At the rev-vdW-DF2 level, Ru(0001) slab with adsorbed cyclo[C(C(C)(CH3))CHCC(CH2)CHCH] (remark: this method missed its lab check) shows a formation energy relative to CH4(g) and H2(g) of 7.99 eV.
At the HSE06 (relaxed in HSE06) level, Cl interstitial in amorphous InGaZnO4 (at a site where it is a chloride anion at net charge -1, Cl bound to neighboring Ga at 2.35 Å and Zn at 2.54 Å, electron chemical potential at the CBM, μ_Cl = ½μ(Cl2)) (remark: a learned potential made the glass; not checked against measurements; one site in one model) shows a formation energy in charge state -1 of -0.62 eV.